* Tb2DyYN4 (space group P2/m): r2SCAN meta-GGA hole effective mass along b 0.48 m₀, hole effective mass perpendicular to that direction 0.50 m₀
* Rb₅BiO₄F₂ (space group #38): r2SCAN+rVV10 hole mass along the a-axis 2.5 m₀
* K₂Y₂TiS₆ (space group #12): r2SCAN+rVV10 hole effective mass along b 0.43 m₀, hole mass along the a-axis 0.67 m₀, out-of-plane hole effective mass (⊥ ab) 13 m₀
* Rb₃GeCl₇ (space group #127): r2SCAN+rVV10 basal-plane hole effective mass 8.2 m₀, c-axis hole effective mass 14 m₀
* Bi₁₁Co₂O₂₀ (space group #1): r2SCAN+U m*h (8° off [101̄]) 1.1 m₀, m*h (7° off [11̄1]) 1.8 m₀, m*h (15° off [111]) 3.0 m₀
* AlAsO₄ (space group #109): r2SCAN meta-GGA basal-plane hole effective mass 1.3 m₀, c-axis hole effective mass 2.0 m₀
* Ba2HoInSe5 (space group Cmc21): r2SCAN+rVV10 hole effective mass along b 0.50 m₀, c-axis hole effective mass 2.3 m₀, hole mass along the a-axis 2.4 m₀
* Na2ZrPoO6 (space group R-3): r2SCAN meta-GGA basal-plane hole effective mass 4.7 m₀, c-axis hole effective mass 2.4 m₀
* thortveitite-type Cd₂V₂O₇: r2SCAN meta-GGA hole mass 23° off the ab-plane normal 1.1 m₀, hole effective mass along b 3.7 m₀, m* of holes at 23° from the a-axis 6.9 m₀
* Cs₂NaAsO₄ (space group #11): r2SCAN meta-GGA hole effective mass along b 3.4 m₀, m*h (22° off [101]) 13 m₀, m*h (4° off [101̄]) 34 m₀
* Ca₃Co₂H₁₂ (space group #164): r2SCAN meta-GGA basal-plane hole effective mass 43 m₀, c-axis hole effective mass 49 m₀
* BiO₂ (space group #52): r2SCAN meta-GGA hole mass along the a-axis 3.5 m₀, hole effective mass along b 9.1 m₀, c-axis hole effective mass 10 m₀
* Mg3Nb6O11 (space group P-3m1): r2SCAN meta-GGA basal-plane hole effective mass 1.7 m₀, c-axis hole effective mass 4.0 m₀
* Ra₂Cu₂PuSe₅ (space group #12): r2SCAN+rVV10 hole effective mass along b 1.4 m₀, hole effective mass at 12 degrees from the crystallographic c direction 1.4 m₀, valence-band hole effective mass at an angle of 12° to the reciprocal axis a* 6.1 m₀
* K₃NpO₄(OH)₂·2H₂O (space group #14): r2SCAN meta-GGA m*h (6° off [101̄]) 4.3 m₀, hole effective mass along b 6.3 m₀, m*h (5° off [101]) 11 m₀
* Bi₄SnS₇ (space group #11): r2SCAN+rVV10 hole effective mass along b 0.57 m₀, valence-band hole effective mass at an angle of 16° to the reciprocal axis a* 0.65 m₀, hole effective mass at 16 degrees from the crystallographic c direction 0.96 m₀
* K2LiIrCl6 (space group P-3m1): r2SCAN+rVV10 basal-plane hole effective mass 3.2 m₀, c-axis hole effective mass 2.4 m₀
* AgAuAl₂Te₄ (space group #121): r2SCAN+rVV10 basal-plane hole effective mass 0.49 m₀, c-axis hole effective mass 0.51 m₀
* Ba₂ZrH₈ (space group #62): r2SCAN meta-GGA hole effective mass along b 1.3 m₀, hole mass along the a-axis 2.2 m₀
* C₁₉H₁₇NaO₁₉Zn₃ (space group #1): r2SCAN+rVV10 valence-band hole effective mass at an angle of 17° to the reciprocal axis a* 8.6 m₀, m*h (11° off [011]) 24 m₀, hole mass 19° off the ab-plane normal 40 m₀
* SrCa₅Te₆ (space group #12): r2SCAN+rVV10 m*h (7° off [101]) 0.60 m₀, hole effective mass perpendicular to that direction 0.61 m₀
* RbBiIn2Br6 (space group R3): r2SCAN+rVV10 basal-plane hole effective mass 3.2 m₀, c-axis hole effective mass 14 m₀
* GdAcO₃ (space group #62): r2SCAN meta-GGA c-axis hole effective mass 3.1 m₀, hole mass along the a-axis 3.9 m₀, hole effective mass along b 10 m₀
* Sn2OF2 (space group C2/m): r2SCAN+rVV10 m* of holes at 5° from the a-axis 0.39 m₀, hole mass 5° off the ab-plane normal 5.2 m₀, hole effective mass along b 6.9 m₀